Simulation summary

A random alloy of Sr0.75Ca0.25V3O7 [Pnma] was studied in r²SCAN+U, where its volume equals 13.5 Å³ per atom. Within r²SCAN, a random alloy of Pd0.233Zn0.767Cu [Pm-3m] (remark: The cell didn't keep the structure that is given, since its atoms lie 0.36 Å (rms) from their sites and it was strained by 11%, so its values are those of a distorted form) is found to have a volume of 12.6 Å³ per atom. Within r²SCAN, a disordered solid solution of Y0.5Ca0.5Mn2Ge2 [#139] is found to have a volume of 18.4 Å³ per atom. Ba4PtCu [P2/m] was studied in r²SCAN+rVV10, where its volume equals 44.8 Å³ per atom. A disordered solid solution of ZrS0.25O1.75 [#14] was studied in r²SCAN (remark: The cell didn't keep the structure that is given, since its atoms moved up to 1.0 Å from their sites, so its values are those of a distorted form), where its volume equals 12.9 Å³ per atom. LuCu2Si2 [#139] was studied in r²SCAN, where its volume equals 15.0 Å³ per atom. A random alloy of HfSe1.875S1.125 [P21/m] was studied in r²SCAN+rVV10, where its volume equals 22.6 Å³ per atom. A disordered solid solution of PdSSe [#61] was studied in r²SCAN+rVV10, where its volume equals 20.6 Å³ per atom.